Simulation summary

Within HSE06 on r²SCAN geometries, a Zn atom (bonded to 4 O; to 3 O without the defect; 1.81 Å from the defect) at an O vacancy (charge 0; the missing O was bonded to 4 Zn; nearest metals Zn at 1.7 Å, Zn at 1.8 Å, Zn at 2.0 Å, Zn at 3.1 Å and Zn at 3.3 Å) in a-GaZnO (Ga:Zn = 1:2) (remark: such values missed their lab check; a learned potential made the glass) is found to have a quadrupole coupling C_Q of ⁶⁷Zn of 27.2 MHz.

Within ωB97M-V//r²SCAN+rVV10, a neutral Pb atom on Si's site in strained Si(001)-2x1:H (+1.5% in-plane, negative for compression) (surface supercell of 2.44 nm²) (remark: r2SCAN+rVV10 missed its lab check) is found to have a segregation energy from the ninth atomic layer to the sixth atomic layer (negative if favourable) of -0.01 eV.

The ligand transfer O* + SO2Cl2 → O-SO2Cl* + Cl*, which hands Cl to a top Y atom (originally bonded to 5 O) on bare bixbyite Y2O3(111) (1.94 nm² cell) was studied in ωB97M-V//r²SCAN+rVV10 (remark: not checked against measurements; a barrierless path may exist; a higher saddle may lie on the way; the saddle covers only a later part of the step), where its activation barrier (from the adsorbed state) equals 0.37 eV, its transition-state energy (relative to the separated reactants) equals -0.67 eV and its overall barrier (largest rise from any state to a later one) equals 0.37 eV.

the reaction Ir(MeCp)(cod)* → Ir(cyclo[C(CH2)CHCHCHCH])(cod)* + H* on Ir(111) precovered with 7.4 O per nm² (1.61 nm² cell, cod: 1,5-cyclooctadiene) was studied in harmonic transition-state theory on rev-vdW-DF2 (remark: this method missed its lab check on clean surfaces' barriers; includes a transfer of charge that depends on the cell, and is probably overstated; may be too fast, as any rise to the separated fragments isn't counted), where its log10 of the forward rate constant in s⁻¹ (200 °C) equals 2.2, its log10 of the forward rate constant in s⁻¹ (300 °C) equals 3.9 and its log10 of the forward rate constant in s⁻¹ (400 °C) equals 5.0.

a free-standing rutile (P42/mnm) GeO2(101) slab with 6 cation layers ((2×1) surface cell of 46 Å², 2 HF adsorbed per side) was studied in r²SCAN on r²SCAN+rVV10 geometries (remark: not checked against measurements), where its surface energy (mean of both faces, relative to the crystal and free HF at 0 K) equals 0.4 J/m², its energy relative to the bulk rutile (P42/mnm) phase and free HF at 0 K equals 99.9 meV per cation and its energy change from the bare film (per HF taken up, negative if favorable) equals -1.990 eV.

A surface O atom (bonded to 2 H and Hf; donating an H bond to Cl, donating an H bond to O; 1.2 Å below the adsorbate-free surface's top heavy atom) beside reacted SiMe2Cl2 (split into C2H6ClSi (on O) and Cl (on Hf)) on HfO2 (amorphous, 6.7 surface OH per nm²) (0.84 nm⁻² coverage) was studied in r²SCAN on r²SCAN+rVV10 geometries (remark: one small patch, and a learned potential made the glass; other products may be lower), where its Bader charge of O (ground state) equals -1.31 e and its Bader charge of O (with the core hole, counting its charge) equals -0.80 e.

an antiparallel bilayer of H-WTe2 in AbA BaB stacking (stacking notation starts at the bottom, capitals mark anions) was studied in rev-vdW-DF2 (remark: not checked against measurements), where its valence band maximum relative to the vacuum above equals -4.857 eV and its conduction band minimum relative to the vacuum above equals -3.842 eV.

atomic O adsorbed on Ru(10-15) precovered with 8.9 O per nm² (1.35 nm² cell) was studied in rev-vdW-DF2 (remark: this method missed its lab check on clean surfaces; the layer rearranges into a higher form than its reference, and a lower one may exist; the search may have missed a lower arrangement of the layer), where its formation energy (against H2O(g) and H2(g)) equals 0.51 eV.

Within r²SCAN+rVV10, O-deficient, Tm-doped monoclinic Hf0.5Zr0.5O2 (P21/c), 12.5% of cation sites holding Tm and 3.12% of O sites empty for charge neutrality (zero pressure, one Hf14Zr14Tm4O62 SQS) is found to have a density of 8.026 g/cm³ and an effective polar phonon frequency of 338 cm-1.

Within LAK on r²SCAN geometries, Si3Ge:Te (P-4m2, [Te] = 3.8×10²⁰ cm⁻³, 1.04% of Si sites) (ordered-alloy crystal, periodically repeated neutral dopant, C2v site next to 2 Si and 2 Ge, fixed undoped r2SCAN cell, no spin–orbit coupling) (remark: not checked against measurements; another form is close in energy, and other methods may prefer it; its carriers are neither clearly free nor bound) is found to have a shift of the valence band edge on doping (aligned at the host's cores) of -0.040 eV, a spectral weight kept by the valence band edge of 99 %, a share of the valence band edge on Te of 1.1 %, a shift of the conduction band edge on doping (aligned at the host's cores) of -0.067 eV, a spectral weight kept by the conduction band edge of 97 % and a share of the conduction band edge on Te of 3.5 %.

Interstitial Ag in B-Nb2O5 (C2/c) (in the growth that favours it most, with chemical potentials relative to the elements of 0 eV for Ag) was studied in r²SCAN with HSE06 band edges (remark: a lower state may be missing; an unsure finite-size correction; not checked against measurements), where its formation energy with Fermi level at valence band top (charge +5) equals -5.61 eV and its formation energy with Fermi level at valence band top (charge +4) equals -4.80 eV.

An O atom (bonded to 2 In and 1 Zn; 3.46 Å from the defect) at interstitial H (charge -1; as a hydroxyl; nearest metals In at 2.5 Å, Zn at 2.5 Å, Zn at 2.6 Å, Zn at 2.6 Å and Zn at 2.7 Å) in a-InZnO (In:Zn = 1:3) was studied in LAK on r²SCAN geometries (remark: such values missed their lab check; a learned potential made the glass; it may ionize in a larger cell; metals trap two of the electrons, and in HSE06 such forms are almost never as stable as charge +1; includes a lasting rearrangement of the glass), where its quadrupole coupling C_Q of ¹⁷O equals 4.30 MHz.